gaseous RuCl2(NH2), name: amidodichlororuthenium by binary-encounter-Bethe (BEB) theory on Hartree-Fock orbitals with an ωB97M-V threshold (remark: not checked against measurements; Hartree-Fock's electronic state may differ from DFT's) -> k_iz (Maxwellian, T_e = 2 eV) 2.8e-16 m³/s, k_iz (Maxwellian, T_e = 3 eV) 2.5e-15 m³/s, k_iz (Maxwellian, T_e = 5 eV) 1.7e-14 m³/s, k_iz (Maxwellian, T_e = 10 eV) 9e-14 m³/s